Computed values

We ran PBEsol on YIn4N5 (I4/m) and found that its second-order elastic constant C13 is 114.2 GPa, its second-order elastic constant C33 is 265.8 GPa, its second-order elastic constant C44 is 113.3 GPa, its Voigt-Reuss-Hill Poisson ratio ν_VRH is 0.258, its longitudinal acoustic velocity (polycrystalline average) is 6.217 km/s and its v_t (polycrystal) is 3.553 km/s.